According to LDA, zinc-blende BeO has an energy relative to the P42/mnm structure of -18.09 meV/atom. At the LDA level, magnesium sulfide (MgS) (space group R3m) shows an energy relative to the P42/mnm structure of -36.86 meV/atom.